Simulation summary

Task: estimate the PBEsol result for a neutral vacant Mo site (site 3 of 3) in Mo3TiC2N2 [P3m1] (32-site supercell).
Answer: mean outward relaxation of the nearest neighbours around the defect 0.048 angstrom and maximum change in position of a host atom 0.147 angstrom

Q: What does r2SCAN give for a neutral Ag antisite on the Al site (site 3 of 3) in Al8AgY2 [P4/mmm] (33-site supercell)?
A: The mean outward relaxation of the nearest neighbours around the defect is 0.006 angstrom and the maximum change in position of a host atom is 0.104 angstrom.

Q: What does r2SCAN give for a neutral vacant Fe site (site 1 of 5) in Ni3Fe4 [P-1] (28-site supercell)?
A: The mean outward relaxation of the nearest neighbours around the defect is -0.042 angstrom and the maximum change in position of a host atom is 0.123 angstrom.

Task: estimate the r2SCAN result for a neutral vacant K site in RuK2O2F4 [C2/m] (36-site supercell).
Answer: mean outward relaxation of the nearest neighbours around the defect 0.045 angstrom and maximum change in position of a host atom 0.290 angstrom

Task: estimate the r2SCAN result for a neutral vacant Sb site in Rb4Au2SbBi [Amm2] (32-site supercell).
Answer: mean outward relaxation of the nearest neighbours around the defect -0.297 angstrom and maximum change in position of a host atom 0.383 angstrom

Task: estimate the r2SCAN result for a neutral vacant Ti site in NbTiZr4N6 [P3m1] (48-site supercell).
Answer: mean outward relaxation of the nearest neighbours around the defect 0.097 angstrom and maximum change in position of a host atom 0.175 angstrom

Task: estimate the r2SCAN result for a neutral Ga-on-Cr antisite in CrGa3 [P42/mnm] (32-atom cell).
Answer: mean outward relaxation of the nearest neighbours around the defect 0.105 angstrom and maximum change in position of a host atom 0.273 angstrom

Task: estimate the r2SCAN result for a neutral vacant Mg site in HfSc2Mg [R-3m] (36-site supercell).
Answer: mean outward relaxation of the nearest neighbours around the defect 0.002 angstrom and maximum change in position of a host atom 0.037 angstrom

Task: estimate the r2SCAN result for a neutral vacant C site in Rh6Hf2C [Fm-3m] (36-site supercell).
Answer: mean outward relaxation of the nearest neighbours around the defect -0.032 angstrom and maximum change in position of a host atom 0.077 angstrom

Q: What does r2SCAN give for a neutral vacant O site (next to 1 Sn and 1 Ti) in SnTi2Ba3O9 [P-3m1] (30-site supercell)?
A: The mean outward relaxation of the nearest neighbours around the defect is 0.004 angstrom and the maximum change in position of a host atom is 0.300 angstrom.

Task: estimate the r²SCAN+rVV10 result for a neutral Nb antisite on the W site in NbW2TiSe8 [P-6m2] (36-site supercell).
Answer: mean outward relaxation of the nearest neighbours around the defect 0.040 angstrom and maximum change in position of a host atom 0.046 angstrom

Q: What does r2SCAN give for a neutral P antisite on the Ga site (site 3 of 4) in Ga7InP7As [Cm] (32-site supercell)?
A: The mean outward relaxation of the nearest neighbours around the defect is 0.056 angstrom and the maximum change in position of a host atom is 0.164 angstrom.